Computed values

* GeSi₃C₄ [P3m1, no. 156]: PET-OMat-S+D3(BJ) (machine-learned potential) formation enthalpy -0.14 eV atom⁻¹
* Mo₃WS₆Se₂ [Cm, no. 8]: LDA (remark: doubtful: it includes the strain energy of another functional's geometry) formation enthalpy -0.99 eV atom⁻¹